[r2SCAN+rVV10] InAs, substitutional ruthenium on the indium site: closest ruthenium–arsenic distance, charge state +1 = 2.39 Å, Ru off-site displacement, q = +1 = 0.06 Å
[HSE06 hybrid DFT] In3AlAs4 [P-43m], Ru on In's site, an ordered alloy: closest ruthenium–arsenic distance, charge state 0 = 2.41 Å, Ru off-site displacement, q = 0 = 0.12 Å, closest ruthenium–arsenic distance, charge state -1 = 2.44 Å, Ru off-site displacement, q = -1 = 0.01 Å
[HSE06 hybrid DFT] GaAs, substitutional ruthenium on the gallium site: closest ruthenium–arsenic distance, charge state +1 = 2.37 Å, Ru off-site displacement, q = +1 = 0.08 Å, closest ruthenium–arsenic distance, charge state 0 = 2.37 Å, Ru off-site displacement, q = 0 = 0.06 Å, closest ruthenium–arsenic distance, charge state -1 = 2.35 Å, Ru off-site displacement, q = -1 = 0.26 Å